Simulation summary

Task: estimate the r²SCAN result for the (023) surface of W₃La₂O₁₂ (No. 15).
Answer: surface energy per unit area 0.62 J/m²

Q: What does r2SCAN+rVV10 give for the (101) surface of Ag₄TeS₅ (No. 87)?
A: The surface energy per unit area is 0.60 J/m².

Task: estimate the r²SCAN result for the (010) surface of Sr2CaMoO6 (P21/c).
Answer: surface energy per unit area 1.07 J/m²

Q: What does r²SCAN give for the (321) surface of TlSm₂Te (No. 225)?
A: The surface energy per unit area is 0.51 J/m².

Q: What does r²SCAN give for the (001) surface of MoWNb (No. 42)?
A: The surface energy per unit area is 2.80 J/m².

Task: estimate the r²SCAN result for the (312) surface of Th2Tl (I4/mcm).
Answer: surface energy per unit area 1.11 J/m²

Task: estimate the r²SCAN result for the (001) surface of CoLa₂Sb₄ (No. 115).
Answer: surface energy per unit area 0.78 J/m²

Task: estimate the r²SCAN result for the (001) surface of Sc₂SiTe (No. 141).
Answer: surface energy per unit area 0.69 J/m²

Task: estimate the r2SCAN+U result for the (10-14) surface of FeSb3(PO4)6 (R3) (remark: may be polar).
Answer: surface energy per unit area 1.21 J/m²

Q: What does r2SCAN+rVV10 give for the (311) surface of sulvanite-type VCu₃Se₄ (remark: may be polar)?
A: The surface energy per unit area is 0.77 J/m².

Q: What does r2SCAN+rVV10 give for the (021) surface of Bi₅Ba₃ (No. 43)?
A: The surface energy per unit area is 0.52 J/m².

Task: estimate the r2SCAN+rVV10 result for the (010) surface of BeZnO₂ (No. 33).
Answer: surface energy per unit area 1.51 J/m²

Task: estimate the r²SCAN result for the (110) surface of HgCu₂SiSeS₃ (No. 8).
Answer: surface energy per unit area 0.42 J/m²

Task: estimate the r²SCAN result for the (311) surface of spinel MgLu₂S₄.
Answer: surface energy per unit area 0.85 J/m²

Task: estimate the r²SCAN result for the (101̄) surface of ZnAg₂SiO₄ (No. 7).
Answer: surface energy per unit area 0.83 J/m²

Task: estimate the r²SCAN result for the (211) surface of TaW7 (Im-3m).
Answer: surface energy per unit area 3.71 J/m²